Computed values

Q: What does a collision-limit estimate on ωB97M-V//PBE0-D3(BJ) give for the gas-phase reaction GaH2(NH2) → GaH2 + NH2 (remark: not checked against measurements)?
A: The upper-limit estimate of log10(k_∞ / s⁻¹) at T = 200 °C is -25.1, the upper-limit estimate of log10(k_∞ / s⁻¹) at T = 300 °C is -17.6 and the upper-limit estimate of log10(k_∞ / s⁻¹) at T = 400 °C is -12.3.

Task: estimate the r2SCAN+rVV10 result for a chlorine interstitial (Clᵢ) in alpha-As₂Te₃ (space group C2/m) (remark: this charge state isn't settled).
Answer: Cl–Te nearest-neighbour bond length for charge +1 2.48 Å and Cl–Te nearest-neighbour bond length for charge -1 2.98 Å

Task: estimate the HSE06 (partly with r2SCAN force constants) + T-matrix and Boltzmann transport result for a gallium atom occupying a carbon lattice site (Ga_C) in 3C-SiC (space group F-43m) (charge +2, 3 unpaired electrons, no free-carrier scattering, 1e20 defects/cm³) (remark: the same calculation in r2SCAN missed its lab check on dopants that give free carriers; the defect's scattering is probably a little low; leaves out scattering by the defect's spin or reorientation; may not be converged in the phonon mesh; from a small supercell, whose images affect the defect strongly).
Answer: κ_L reduction at 300 K 61 % and Δ(1/κ) at 300 K 2.9 m K/kW

Task: estimate the optB88-vdW//rev-vdW-DF2 result for the surface reaction SiF₂I_ads → SiF₂_ads + I_ads on CoSi(100), Co/Si termination (remark: not checked against measurements).
Answer: surface reaction energy ΔE, each adsorbate in its own cell 0.19 eV

Task: estimate the one-shot HSE06 on r2SCAN+rVV10 orbitals and geometries result for an antipolar Pbca HfO₂ (010) slab in vacuum (6 cation layers) (indexed on a 10.0 × 5.2 × 5.0 Å cell, at +1.5% biaxial strain, bare) (remark: not checked against measurements; the k-mesh can miss a band edge).
Answer: E_ea relative to the bulk conduction-band edge (mean of both sides) 3.28 eV

Q: What does CCSD(T)//PBE0-D3(BJ) give for the gas-phase reaction Ti(MeCp)(NH2)3 → Ti(MeCp)(NH2)2 + NH2 (remark: not checked against measurements)?
A: The DH_298 (bond dissociation enthalpy) is 323.9 kJ/mol.

Task: estimate the r2SCAN meta-GGA result for Sn at the Mo(110)/TiN(111) coincidence interface with Ti-terminated TiN (one solute atom per 0.98 nm², matched at 14:13 surface cells, rotated by 0.8°, TiN strained by 0.2% and -2.7%) (remark: this method missed its lab check; an idealized interface, with no sites tried inside the TiN).
Answer: Rice-Wang embrittlement energy per solute atom, signed negative for embrittlers and positive for cohesion enhancers, solute ending up on the Mo fracture surface -1.64 eV and areal change in interface separation energy caused by the solute, solute left on the Mo surface -0.27 J m-2

Q: What does HSE06 on r2SCAN+rVV10 geometries give for polar o-ZrO₂ co-doped with cation-site Al (12.5%) and anion-site F (6.25%) (stress-free, one quasi-random Zr28Al4O60F4 cell, lowest unconstrained path found for polarization reversal in 32 formula units) (remark: not checked against measurements; the polar phase is strongly distorted; a more distorted form of the stress-free polar phase is lower)?
A: The ferroelectric switching barrier is 28.7 meV per formula unit.

Q: What does r2SCAN + transition-state theory with r2SCAN vibrations give for CuAl intermetallic (space group C2/m) (stoichiometric crystal, cell with β = 125°) (remark: this method missed its lab check on diffusion in compounds; leaves out a mechanism that could be faster; a lower path may exist)?
A: The Arrhenius activation energy of the a-axis mass-transport diffusion coefficient of complete formula units (not a tracer coefficient) at 300 °C is 1.97 eV, the log10 D_a of whole formula units (D_a in cm²/s, net transport along a, not tracer) at 100 °C is -27.2, the log10 D_a of whole formula units (D_a in cm²/s, net transport along a, not tracer) at 300 °C is -17.9, the log10 D_a of whole formula units (D_a in cm²/s, net transport along a, not tracer) at 400 °C is -15.3, the D_0 for net transport of whole formula units (not tracer), ∥ a is 0.3 cm²/s and the activation volume of the non-tracer, net-transport diffusivity of entire formula units in the [100] direction is 0.91 atomic volumes.

Q: What does PBE0-D3(BJ) give for the gas-phase reaction ZnH(tBu) → ZnH + tBu (remark: the same calculation in ωB97M-V missed its lab check)?
A: The DH_298 (bond dissociation enthalpy) is 229.7 kJ/mol and the entropy of reaction at 298 K and 1 bar is 174 J/(mol K).

Task: estimate the DD-PBE0 on HSE06 geometries result for the complex formed by a nitrogen atom occupying an oxygen lattice site and a germanium atom occupying an indium lattice site (N_O–Ge_In) in cubic In₂O₃ (charge +3, spin 1/2, on the In site with 6 O at a mean 2.19 Å, about C1 symmetry, nucleus: N with 1 O at 1.35 Å and 1 Ge at 1.87 Å, part of the defect and with the most spin).
Answer: ¹⁴N Fermi contact hyperfine constant 29.5 MHz, b(¹⁴N) in A∥ = a + 2b 36.1 MHz and site spin magnetisation (Voronoi-cell integration) 0.701 electrons

Q: What does r2SCAN meta-GGA give for a Ga atom (bonded to 4 O; 3.79 Å from the defect) at interstitial H (charge -1; as a hydroxyl; nearest metals Zn at 2.7 Å, In at 2.7 Å, Ga at 3.0 Å, Ga at 3.1 Å and In at 3.2 Å) in low-density amorphous InGaZnO₄ (5.24 g/cm³) (remark: such values missed their lab check; a learned potential made the glass; metals trap two of the electrons, and in HSE06 such forms are almost never as stable as charge +1; includes a lasting rearrangement of the glass)?
A: The ⁷¹Ga quadrupole coupling C_Q (eQV_zz/h) is 17.0 MHz and the asymmetry parameter of the nuclear quadrupole interaction is 0.81.

Task: estimate the r2SCAN with half a core hole result for an O atom (of a hydroxyl; neighbours In at 2.18 Å (which has 6 O), In at 2.21 Å (5 O), In at 2.24 Å (6 O); H at 0.988 Å; 0.99 Å from the defect) at interstitial H (charge +1; as a hydroxyl; nearest metals In at 2.5 Å, In at 2.6 Å, In at 2.8 Å, In at 2.9 Å and In at 2.9 Å) in non-crystalline In-Ga oxide of metal composition In:Ga = 3:1 (remark: such values missed their lab check; a learned potential made the glass).
Answer: defect-induced shift of the same atom's O K-edge onset 2.29 eV and shift in the center of gravity of the O K-edge absorption relative to the same atom without the defect 1.62 eV

Q: What does transition-state theory on r2SCAN+rVV10 give for the reaction HfCp(NMe2)3 → C11H22HfN3* + H* (by C-H scission; HfCp(NMe2)3 = (cyclopentadienyl)tris(dimethylamido)hafnium) at a full inhibitor layer of pyrrole (bound by pyrrole → C4H4N* + ½ H2; 4.7 per nm²), less one molecule per cell, on clean (110) facet of W (1.48 nm² cell, gas at 10 Pa) (remark: not checked against measurements; with estimated vibrations)?
A: The log10 of the first-order pre-exponential factor for reaction of the adsorbed species in s⁻¹ at 250 °C is 8.2 and the log10 of the first-order rate constant for reaction of the adsorbed species, in s⁻¹, at 250 °C is 0.9.

Q: What does ωB97X-D3(BJ) give for the exchange reaction AlF₃(g) + AlH(CH₃)₂(g) → AlHF₂(g) + Al(CH₃)₂F(g)?
A: The new Al–H bond length in the first product is 1.56 Å, the BO_Mayer(Al–H) of the new bond in product 1 is 0.97, the partial atomic charge (Hirshfeld) on Al in product 1 is 0.72 e, the r(Al–F) for the bond formed in the second product is 1.67 Å, the MBO(Al–F) for the new bond in the second product is 1.06 and the q(Al) (Hirshfeld, second product) is 0.65 e.

Q: What does optB88-vdW//rev-vdW-DF2 give for CCHCHC* dissociation into CHCHC* and C* on Mo(321) (remark: not checked against measurements)?
A: The surface reaction energy ΔE, each adsorbate in its own cell is -0.07 eV.